Calculated properties

Q: What does r²SCAN+rVV10 give for MgCr2Te4 in No. 227?
A: The bulk modulus divided by modulus of rigidity is 2.49, the vl is 3.92 km s⁻¹, the speed of sound (transverse waves) is 2.00 km s⁻¹, the mean sound speed is 2.24 km s⁻¹, the Debye temperature (ΘD) is 221 K and the glass limit of κ_lat is 0.48 W m-1 K-1.

Q: What does r2SCAN give for La3CoC4 in No. 12?
A: The average Bader charge of La is 1.46 e, the average Bader charge of Co is -0.24 e and the average Bader charge of C is -1.03 e.

Q: What does r2SCAN give for Y2Fe3Ga9 in No. 63?
A: The net magnetic moment μ is 0.0 μB/atom.

Q: What does r²SCAN+U shifted to the HSE06 gap give for MgCoGe2O6 in No. 14?
A: The direct absorption edge (α = 1 μm⁻¹) is 4.21 eV, the theoretical absorption onset relative to the band gap is 0.89 eV, the direct absorption edge (α = 10 μm⁻¹) is 5.29 eV, the α_dir(589 nm) is 0.00 per μm and the ideal solar conversion efficiency of a 0.5 micron thick PV cell without phonon-assisted absorption is 0.2 %.